Q: What does DD-PBE0 on HSE06 geometries give for the Ti_Zr–C_O complex in monoclinic ZrO₂ (P2₁/c, monoclinic) (charge +1, spin 1/2, on the O site with 3 Zr at a mean 2.09 Å, about C1 symmetry, nucleus: Zr with 6 O at 2.04 to 2.28 Å and 1 C at 2.69 Å, 2.69 Å from the atom with the most spin) (remark: hardly checked against measurements for such a metal; this charge is never the stable one; the isotropic part is numerically unsure by about 3 MHz; the isotropic part lacks core polarization)?
A: The a_iso(⁹¹Zr) is -7.22 MHz.

Task: estimate the LAK ΔSCF on r²SCAN geometries result for a Ga atom (neighbours O at 1.81, 1.83, 1.83 and 1.88 Å; nearest metal Ga at 2.99 Å; 2.67 Å from the defect) at interstitial H (charge +1; as a hydroxyl; nearest metals Ga at 2.4 Å, Ga at 2.5 Å, Ga at 2.7 Å, Ga at 2.7 Å and In at 3.5 Å) in a-In-Ga-O (cation ratio In:Ga = 1:5) (remark: not checked against measurements; a learned potential made the glass; includes a lasting rearrangement of the glass; without the cell's charged background, about 0.2 eV higher per unit of positive charge).
Answer: ΔBE(Ga 2p) relative to the Ga mean in the defect-free film -0.17 eV

Task: estimate the rev-vdW-DF2 on r²SCAN+rVV10 geometries result for the reaction Sn-O + H2 → Sn-H + H-O of one molecule with one Sn-O bond in amorphous phase of SnO₂ (at one typical bond) (remark: the same calculation in r2SCAN+rVV10 missed its lab check on reaction energies; a learned potential made the glass; the search is unsure in glasses with a metal; reducing the cations instead may be far more favourable; many such bonds gave no path; the attacked bond doesn't fully break).
Answer: ΔE_rxn (vs. free molecule + empty glass, negative = favourable) 1.04 eV

Q: What does optB86b-vdW give for a parallel bilayer of CdBr2 midway between AbC AbC and AbC BcA stacking (sites lettered from the bottom, anions in capitals) (remark: not checked against measurements; sensitive to the choice of valence shells)?
A: The ΔE_stack vs. AbC AbC is 15.02 meV per unit cell and the spacing of the atomic planes bounding the van der Waals gap is 3.265 Å.

Task: estimate the PBEsol on HSE06 geometries result for the W_Hf–Ba_Hf complex in monoclinic HfO₂ (P2₁/c, monoclinic) (charge -2, spin 1, about C1 symmetry, nucleus: O with 1 W at 1.97 Å, 1 Hf at 2.01 Å and 1 Ba at 2.56 Å, 1.97 Å from the atom with the most spin).
Answer: isotropic hyperfine interaction with the oxygen-17 nucleus 1.97 MHz, axial component of the ¹⁷O hyperfine tensor, (A∥ − A_iso)/2 -2.67 MHz, electric quadrupole interaction constant eQV_zz/h of O-17 -2.70 MHz and atomic spin population (Voronoi partitioning) 0.074 electrons

Q: What does RPBE//rev-vdW-DF2 give for the reaction Ni(acac)2* → Ni(CH3C(O)CHC(CH2)O)(acac)* + H* on Ni/Si-terminated NiSi(111) precovered with 1.3 acac per nm² (1.54 nm² cell, acac: acetylacetonate) (remark: the reactant is unbound in this method, so this means little)?
A: The activation energy from the adsorbed reactant is 1.33 eV.

Task: estimate the PBEsol on HSE06 geometries result for interstitial H (charge -1; 3.2 Å into the amorphous Al2O3 from the interface at the N face (000-1) of GaN; nearest its centre are H at 0.0 Å, Al at 1.7 Å and Al at 1.8 Å) in a stack of Al2O3 on GaN(0001) (remark: atoms' shifts narrowly missed their lab check; one small model of the interface; the glass has partly ordered; includes a wider rearrangement of the stack).
Answer: change in initial-state Al 2p binding energy caused by the defect at one atom 1.7 Å from its centre -0.68 eV, change in initial-state Al 2p binding energy caused by the defect at one atom 1.8 Å from its centre -0.39 eV, change in initial-state O 1s binding energy caused by the defect at one atom 2.2 Å from its centre -0.50 eV, initial-state contribution to the defect-induced O 1s binding-energy shift ΔEB, averaged over 2 atoms at a distance of 2.4 Å from the defect center -0.49 eV, change in initial-state Al 2p binding energy caused by the defect at one atom 2.4 Å from its centre -0.43 eV and initial-state O 1s binding-energy shift caused by the defect (one atom 2.6 Å from the defect's centre, the 4th highest in value of 4 sorts there) -0.78 eV

Q: What does RPBE//rev-vdW-DF2 give for Mo((CH₃)₃CN)2Cl₂* -> Mo(CH₃C(CH₂)(CH₃)N)((CH₃)₃CN)Cl₂* + H* on Mo(110) with 14.3×10¹⁴ Zn cm⁻² preadsorbed (A = 1.75 nm²)?
A: The apparent activation barrier, referenced to the gas-phase reactant is 2.79 eV.

Q: What does ωB97X-D3(BJ) give for the reactant complex of the gas-phase oxidative addition Cu(hfac) + HI → CuH(hfac)I (singlet; hfac: hexafluoroacetylacetonate)?
A: The entropy with respect to the infinitely separated reactants (298 K, 1 bar) is -127.0 J/(mol K) and the Hirshfeld fragment charge (first reactant) is -0.20 e.

Q: What does r²SCAN+rVV10 on r²SCAN geometries give for the recoil ejection of OH from the surface of low-cristobalite SiO₂(101) functionalized with 2.4 Me3SiO and 2.4 OH per square nanometre (OH launched as a whole along the outward normal, its O having 1 bond to surface Si and lying 4.38 Å below the outermost atom, 1.63 nm² surface cell, T = 0 K) (remark: not checked against measurements)?
A: The unrelaxed binding energy of OH (cost of removal as a neutral unit, all atoms fixed) is 6.11 eV.

Task: estimate the r²SCAN+rVV10 result for a t-Hf₀.₅Zr₀.₅O₂ (101) slab in vacuum (P42/nmc, 3 cation layers) (indexed with a 3.6 × 3.6 × 5.2 Å unit cell, Hf and Zr alternating plane by plane, lateral cell vectors relaxed, areas per the as-cut cell, unpassivated faces) (remark: not checked against measurements).
Answer: average M–O_3c bond length at the higher-vacuum-level surface 2.15 Å, mean Bader charge on O atoms coordinated to 3 cations on the higher-vacuum-level face -1.33 e, average M–O_4c bond length at the higher-vacuum-level surface 2.19 Å and mean Bader charge on O atoms coordinated to 4 cations on the higher-vacuum-level face -1.34 e

Task: estimate the HSE06 (partly with r²SCAN force constants) + T-matrix and Boltzmann transport result for interstitial Mg in rutile GeO2 (P42/mnm) (charge +2, no free-carrier scattering, 1e20 defects/cm³, averaged over directions) (remark: the same calculation in r2SCAN missed its lab check on dopants that give free carriers; the defect's scattering is probably a little low).
Answer: relative reduction in κph (300 K) 36 % and increase in thermal resistivity at 300 K 11 m K/kW

Task: estimate the r2SCAN result for V_Ca-mediated In_Ca diffusion in fluorite CaF₂ (path: the lowest for long-range travel, charge -1) (remark: not checked against measurements).
Answer: lowest principal component of the activation elastic dipole tensor, transition state minus the orientation average of the ground state (positive if the crystal expands) 3.8 eV, middle eigenvalue of ΔP = P_saddle − ⟨P_ground state⟩, with ⟨ ⟩ the average over orientations (positive for lattice expansion) 11.8 eV and largest principal value of the saddle-point elastic dipole tensor relative to the orientationally averaged ground-state dipole tensor (positive for lattice expansion) 14.6 eV

Q: What does rev-vdW-DF2 give for a 4-atom Sb cluster on Si(100)-(2×1), with one H on each dimer atom (lowest form found, unreacted with the surface) (remark: the same calculation in r2SCAN+rVV10 missed its lab check; a much lower form may have been missed; the flat form isn't level)?
A: The cluster binding energy per atom with respect to atoms in vacuum (> 0 if bound) is 2.53 eV.

Task: estimate the LAK on r²SCAN geometries result for a Zn atom (bonded to 4 O at 1.95 to 2.03 Å) in a-Ga-Zn-O (cation ratio Ga:Zn = 2:1) (quenched, defect-free, sample ID 7) (remark: such values missed their lab check; a learned potential made the glass).
Answer: C_Q(⁶⁷Zn) 36.9 MHz

Task: estimate the HSE06 result for oxygen interstitial close to the amorphous HfO₂/amorphous Al₂O₃ interface (amorphous Al₂O₃ layer, 1.5 Å away from interface 1, bonded to 2 oxygen when the charge is +2, and to 2 aluminum and 1 hafnium when it is -2) (remark: one site in one model; not converged with the cell's size; this method missed its lab check).
Answer: thermodynamic transition level ε(0/-2) relative to the valence band maximum of amorphous HfO₂ 2.01 eV, EC − Et (0/-2, a-HfO₂) 3.55 eV, thermodynamic transition level ε(0/-2) relative to the valence band maximum of amorphous Al₂O₃ 2.10 eV and EC − Et (0/-2, a-Al₂O₃) 3.34 eV

Q: What does harmonic transition-state theory on RPBE//rev-vdW-DF2 give for the reaction HfCpCl3* → HfCl3* + (Cp)* on Hf/N-terminated HfN(100) (remark: DFT didn't follow the whole path)?
A: The log10(k1/s⁻¹), forward step, T = 200 °C is 5.2, the log10(k1/s⁻¹), forward step, T = 300 °C is 6.6, the log10(k1/s⁻¹), forward step, T = 400 °C is 7.6, the log10 of the reverse reaction rate per site in s⁻¹ at unit coverages and 300 °C is 8.7 and the log10 of the reactive sticking coefficient at 300 °C is -0.6.

Task: estimate the r2SCAN result for interstitial aluminum (Alᵢ) diffusion in niobium silicide NbSi₂ (P6₂22, hexagonal) (remark: not checked against measurements).
Answer: migration barrier in all three dimensions 0.78 eV and formation energy of the highest transition state for Al migration, referenced to bulk Al 4.09 eV

Q: What does r²SCAN+rVV10 give for perovskite SrTiO3 with 2 Ba for Sr and 2 Zr for Ti in 8 formula units (one quasi-random cell, stress-free, space group Cc, pseudocubic axes a ≤ b ≤ c) (remark: not checked against measurements; omits the quantum motion that keeps real SrTiO3 non-polar; includes local shifts around the defects)?
A: The mean Ti polar displacement ⟨ua⟩ is 0.065 Å, the average Ti polar off-centering along b is 0.065 Å and the c component of the average Ti polar displacement is 0.137 Å.

Task: estimate the ωB97X-D3(BJ) result for the vapor-phase ligand metathesis of HfCl₄ with GeH₄ giving HfHCl₃ and GeH₃Cl.
Answer: entropy of activation at 298 K and 1 bar (singlet pathway, from separated reactants) -138.6 J/(mol K) and zero-point energy correction to the activation enthalpy from separated reactants (singlet pathway) 6.2 kJ/mol

Task: estimate the RPBE//r²SCAN+rVV10 result for the reaction Zr* + 4 F* + CO(g) → ZrF4(CO)(g) at the added Zr atom (originally bonded to 6 F) on β-ZrF₄(100) with one additional formula unit of ZrF₄ (cell area 1.54 nm²) (remark: not checked against measurements).
Answer: ΔE_rxn per atom removed (overall reaction) -0.31 eV

Task: estimate the transition-state theory with Eckart tunneling on ωB97M-V//ωB97X-D3(BJ) result for the gas-phase reaction Hf(CH3O)(MeCp)2(CH3) + cyclo[OSiH2OSiH2OSiH2] → Hf(OSiH2OSiH2OSiH2OCH3)(MeCp)2(CH3) (second reactant: a molecular model of a siloxane ring of three Si; surface modeled: silica) (remark: not checked against measurements; overstated, as the saddle lies below the reactants).
Answer: log10 of the reaction efficiency k/k_coll at 100 °C in the high-pressure limit -8.2, log10 of the reaction efficiency k/k_coll at 200 °C in the high-pressure limit -8.2, log10 of the reaction efficiency k/k_coll at 300 °C in the high-pressure limit -8.2 and log10 of the reaction efficiency k/k_coll at 400 °C in the high-pressure limit -8.1

Q: What does ωB97X-D3(BJ) give for the reactant complex of the gas-phase abstraction AlH(CH3)2 + F → Al(CH3)2 + HF (doublet)?
A: The entropy with respect to the infinitely separated reactants (298 K, 1 bar) is -101.6 J/(mol K), the Al···F separation in the additional bonding contact between the reactants is 1.67 Å, the Al–F Mayer BO (additional inter-reactant bond) is 1.03, the Hirshfeld fragment charge (first reactant) is 0.32 e and the fragment spin population of reactant 1 is 0.98.

Task: estimate the LAK on r²SCAN+rVV10 geometries result for 2H-WSe2 (P63/mmc) with S on 1% of the Se sites (3.2×10²⁰ cm⁻³) (bulk layered crystal, periodic array of neutral dopants, at the undoped r2SCAN+rVV10 lattice, no spin-orbit coupling) (remark: not checked against measurements).
Answer: valence-band shift ΔEv relative to the undoped crystal, aligned at the host cores 0.004 eV, spectral weight retained by the valence band edge 100 %, S share of the VB edge 0.3 %, doping-induced conduction band edge shift (aligned at the host cores) 0.004 eV, Bloch spectral weight of the CB edge 100 % and S character of the CBM 0.3 %